Simulation summary

Rb3Sc3ThTe8 in R-3m / r2SCAN+rVV10 / mean force-constant self-term for Rb: 29 N/m / mean force-constant self-term for Sc: 88 N/m / mean force-constant self-term for Th: 143 N/m / mean force-constant self-term for Te: 79 N/m